According to PBE, tetragonal AlTlH₄ in I4/mcm (biaxially strained by +1.5% in the (001) plane) has a strain energy Es of 0.963 meV atom⁻¹ and a ⟨σ∥⟩ (tension positive) of 0.820 GPa. According to MACE-MPA-0 (machine-learned potential), monoclinic NiCo₂Ru₂Si₁₀ in Cm (biaxially strained by +1% in the (001) plane) has a strain energy Es of 1.719 meV atom⁻¹ and a ⟨σ∥⟩ (tension positive) of 1.977 GPa. According to r²SCAN, Cu5NiSn2 in Pmm2 (+2.4% uniaxial strain along [001], other dimensions held) (remark: doubtful) has a strain energy Es of 3.511 meV atom⁻¹. According to MACE-MPA-0 (machine-learned potential), an atomically thin sheet of SnZrHfSe₆ (in-plane εxx = εyy = +4.5%) has a strain energy Es of 34.40 meV atom⁻¹ and a mean in-plane stress (σxx + σyy)/2 (negative in compression) of 2.543 N/m.